Task: estimate the r²SCAN result for LiBe2AlS4 (I-42m).
Answer: effective mass of electrons 0.43 m₀

Q: What does r2SCAN+U give for tetragonal TiTaO<sub>4</sub> (I4<sub>1</sub>md, #109)?
A: The shear modulus is 102 GPa, the tensile modulus is 266 GPa, the Poisson's ratio σ is 0.30, the density is 7.09 g/cc, the bulk modulus is 225 GPa and the universal anisotropic index is 1.4.

Task: estimate the r2SCAN+rVV10 result for triclinic C<sub>13</sub>H<sub>21</sub>ClO<sub>4</sub> (P-1, #2).
Answer: bulk modulus K 12 GPa

Task: estimate the r2SCAN+rVV10 result for monoclinic Na<sub>2</sub>PuSbSe<sub>4</sub> (P2/m, #10).
Answer: electron mass parallel to the b-axis 6.2 m₀, effective electron mass at 9° to the a direction 6.8 m₀ and electron effective mass m<sub>e</sub>* at 9° from the (001) normal 31 m₀

Q: What does r²SCAN give for hexagonal Y<sub>3</sub>Sc<sub>3</sub>CuTe<sub>2</sub> (P-62m, #189)?
A: The avg. Im ε<sub>inter</sub> for λ from 800 to 2500 nm is 25.

Q: What does r²SCAN give for hexagonal Nb<sub>2</sub>Mn<sub>3</sub>Ru (P6<sub>3</sub>/mmc, #194)?
A: The shear modulus is 89.4 GPa, the tensile modulus is 226 GPa, the Poisson's ratio σ is 0.26, the density is 8.46 g/cc, the bulk modulus is 158 GPa and the universal anisotropic index is 0.07.

Q: What does r2SCAN+rVV10 give for monoclinic Sr<sub>8</sub>P<sub>2</sub>N<sub>3</sub> (C2/m, #12)?
A: The mean Sr Bader volume is 22.9 Å3, the mean P Bader volume is 53.4 Å3 and the mean N Bader volume is 23.2 Å3.

Task: estimate the r2SCAN+rVV10 result for Mn2TiTe6 (C2/m).
Answer: C<sub>11</sub> 38.9 GPa, C<sub>12</sub> 16.9 GPa, C<sub>13</sub> 26.0 GPa, C<sub>22</sub> 68.8 GPa, C<sub>23</sub> 17.1 GPa and C<sub>33</sub> 45.4 GPa

Q: What does r2SCAN+rVV10 give for tetragonal CsSnBrCl<sub>2</sub> (I4/mcm, #140)?
A: The ⟨q<sub>Bader</sub>⟩(Cs) is 0.88 e, the ⟨q<sub>Bader</sub>⟩(Sn) is 1.29 e, the ⟨q<sub>Bader</sub>⟩(Br) is -0.69 e and the ⟨q<sub>Bader</sub>⟩(Cl) is -0.74 e.

Task: estimate the r2SCAN shifted to the HSE06 gap result for Ca4SiP4 (P-43n).
Answer: refractive index in the long-wavelength limit 2.79, high-frequency dielectric constant ε<sub>∞</sub> 7.77, index of refraction n for 589 nm light 3.28, energy at which direct absorption first reaches 1 per micrometre 2.15 eV, calculated absorption threshold measured from the band-gap energy 0.21 eV and energy at which direct absorption first reaches 10 per micrometre 2.53 eV

Q: What does r2SCAN+rVV10 give for monoclinic Na<sub>3</sub>CePr<sub>2</sub>S<sub>6</sub> (C2/m, #12)?
A: The V/N is 24.5 A^3/atom.

Task: estimate the r2SCAN+rVV10 result for C12H28N6NiO6 (P-1).
Answer: energy above the convex hull 266 meV per atom, cohesion energy 4.19 eV/atom and density 1.67 g/cc